Calculated properties

Crystal; Theory; new Zn–I bond length in the first product [angstrom]; MBO(Zn–I) for the new bond in the first product; Hirshfeld partial charge on the Zn atom of the first product [e]; Length of the newly formed Si–Cl bond in the second product [angstrom]; Mayer bond index for the Si-Cl bond formed in the second product; Si Hirshfeld charge (product 2) [e]
bimolecular gas-phase exchange ZnCl2 + SiH2I2 → ZnClI + SiH2ClI; ωB97X-D3(BJ); 2.39; 1.20; 0.49; 2.04; 1.18; 0.30